Computed values

[PBEsol] SnSiGe2C4 (space group I212121, orthorhombic): energy of mixing from SiGeC2 and SnGeC2 in the P-4m2 structure = 3.693 meV/atom
[r2SCAN+D3(BJ)-ATM] Sn3SiGe4C8 (space group Fmm2, orthorhombic) (remark: doubtful: it includes the strain energy of another functional's geometry): energy of mixing from SiGeC2 and SnGeC2 in the P-4m2 structure = 6.979 meV/atom